First-principles data

| compound | case | method | q_Bader(Hf) for one atom 2.8 Å from the defect center (higher of 2 distinct values at this distance) [e] | Bader charge on a single Hf atom at 3.0 Å from the defect centre, the lower of 2 distinct values there [e] | q_Bader(Hf) for one atom 3.0 Å from the defect center (higher of 2 distinct values at this distance) [e] | Q_O (Bader, single atom at r = 3.1 Å from the defect centre) [e] | Q_Hf (Bader, single atom at r = 3.3 Å from the defect centre) [e] | Q_O (Bader, single atom at r = 3.4 Å from the defect centre) [e] |
|---|---|---|---|---|---|---|---|---|
| m-hafnia | Taᵢ, q = -1 | r2SCAN meta-GGA | 2.49 | 2.48 | 2.55 | -1.36 | 2.64 | -1.36 |